cubic HfO2 [Fm-3m]
functional: WC
direction-averaged hole mass m_h (harmonic mean): 0.720 mₑ

Al3PAs2 [Imm2, #44]
functional: PBEsol
direction-averaged hole mass m_h (harmonic mean): 0.271 mₑ
modulus of rigidity (Hill average): 41.45 GPa
Hill Young's modulus E_H: 105.4 GPa
Poisson's ratio ν_H in the Hill approximation: 0.272
Vickers hardness (empirical model): 6.259 GPa

MgZnO2 [P-3m1], +2.4% uniaxial strain along [11-20], other dimensions held
functional: PBEsol
direction-averaged hole mass m_h (harmonic mean): 1.200 mₑ
strain energy: 4.967 meV/atom
applied uniaxial stress (σ > 0 for tension): 6.811 GPa

WMoSeTe2S [P3m1], +0.5% biaxial strain in the (0001) plane
functional: r²SCAN
direction-averaged hole mass m_h (harmonic mean): 0.928 mₑ

Hf2ZrTiS8 [P2/m, #10]
functional: LDA
remark: doubtful: the gap is so narrow that the bands may be inverted
direction-averaged hole mass m_h (harmonic mean): 0.545 mₑ

CaPbPt3O8 [R3m, #160]
functional: PBEsol
direction-averaged hole mass m_h (harmonic mean): 1.462 mₑ

Al4GeO8 [C2/m]
functional: PBEsol
direction-averaged hole mass m_h (harmonic mean): 4.629 mₑ

LaYLuScO6 [R3, #146]
functional: r²SCAN
direction-averaged hole mass m_h (harmonic mean): 1.379 mₑ